First-principles data

Compound & Method & Stretched Cu-I bond length in the TS geometry (bond breaking) [angstrom] & TS Al···I distance (bond formation) [angstrom] & ν$_{imag}$ of the transition state (magnitude, slab frozen) [1/cm] & Transition-state net Bader charge of the adsorbate [e] & Zero-point energy correction to the forward activation energy [eV] \\
\hline
the reaction Al(N(CH3)2)2* + CuI* → Al(N(CH3)2)2I* + Cu* on Al/Cu-terminated η2-CuAl(001) (axes b < c < a) & rev-vdW-DF2 & 3.04 & 2.76 & 33 & -0.90 & -0.01 \\